K2TaCl6 in P2_1/c, #14 by r²SCAN+rVV10 → maximum local magnetic moment 0.55 Bohr magnetons, magnetisation μ_0M 0.05 T, min(E_non-FM) − E_FM 2 meV per magnetic atom
LaHg2 in P6/mmm, #191 by DFT-r2SCAN → magnetic moment per atom 0.08 μB/atom